{"compound": "RuCrSb2", "space_group": "Pmc21", "system": "spins parallel", "method": "OFR2", "density of states within about 0.4 eV of the Fermi energy [states/eV per atom]": 0.491, "spin polarization ratio near the Fermi energy [%]": -9.69, "largest local magnetic moment (spin contribution) [μ_B]": 2.954}
{"compound": "Hf4V2Ge5", "space_group": "Ibam", "method": "DFT-r2SCAN", "density of states within about 0.4 eV of the Fermi energy [states/eV per atom]": 0.481}